PBEsol gives ScAl5As5Se (P1) a mean distance from Al to its 6 nearest neighbours of 2.637 Å.